At the PBE level, a (311) slab of fcc nickel (t_film = 11.4 Å) shows a DOS near EF (about ±0.2 eV) of 1.591 states/eV per atom, a spin polarization near the Fermi level of -79.84 % and a maximum site-projected spin moment of 0.735 μB. According to PBEsol, GeBiTe2 in R-3m has a DOS near EF (about ±0.2 eV) of 0.482 states/eV per atom and a Fermi-surface average of vF of 9.844 10⁵ m/s. At the PBE level, a (11-20) slab of strontium subnitride (Sr2N) in R-3m, rhombohedral (t_film = 9.5 Å) shows a DOS near EF (about ±0.2 eV) of 0.399 states/eV per atom. According to PBEsol, LiBe2PbGe in P4/nmm, tetragonal (remark: doubtful) has a DOS near EF (about ±0.2 eV) of 0.185 states/eV per atom. At the PBE level, a (010) slab of Pt6STe5 in Cm, monoclinic (t_film = 17.5 Å) shows a DOS near EF (about ±0.2 eV) of 0.440 states/eV per atom. According to PBEsol, a (11-20) slab of TaWMoP3 in P3m1, trigonal (t_film = 4.8 Å) has a DOS near EF (about ±0.2 eV) of 0.486 states/eV per atom. At the PBEsol level, a (100) slab of TiNbO4 in I-4m2, tetragonal (t_film = 3.9 Å) shows a DOS near EF (about ±0.2 eV) of 0.387 states/eV per atom. According to PW91, germanium (Ge) in Ia-3, cubic has a DOS near EF (about ±0.2 eV) of 0.182 states/eV per atom. At the PBE level, a (11-20) slab of HgCd in R-3m, rhombohedral (t_film = 3.5 Å) shows a DOS near EF (about ±0.2 eV) of 0.459 states/eV per atom. According to optB88-vdW, a sheet of ZrPbPBr in Pmn2_1, orthorhombic (layer count 1) has a DOS near EF (about ±0.2 eV) of 0.423 states/eV per atom. At the PBE+D3(BJ) level, a sheet of TiVSnS6 in Cm (1 layer) shows a DOS near EF (about ±0.2 eV) of 0.380 states/eV per atom, a spin polarization near the Fermi level of 61.52 % and a maximum site-projected spin moment of 0.756 μB. According to LDA, a (100) slab of Ni2TlS2 in I4/mmm, tetragonal (t_film = 7.4 Å) has a DOS near EF (about ±0.2 eV) of 1.003 states/eV per atom. According to PBEsol, a (100) slab of HfTiN in Pmn2_1, orthorhombic (t_film = 9.4 Å) has a DOS near EF (about ±0.2 eV) of 0.792 states/eV per atom. At the LDA level, a (11-20) slab of AlCu in R-3m, rhombohedral (t_film = 6.9 Å) (remark: doubtful) shows a DOS near EF (about ±0.2 eV) of 0.336 states/eV per atom. At the rev-vdW-DF2 level, a sheet of tungsten disulfide (WS2) in Pmn2_1, orthorhombic (layer count 1) shows a DOS near EF (about ±0.2 eV) of 0.213 states/eV per atom. According to r2SCAN+SOC, a (100) film of Pt2GeSi (about 7 Å thick (on the ordered crystal's own axes)) has a DOS near EF (about ±0.2 eV) of 0.394 states/eV per atom.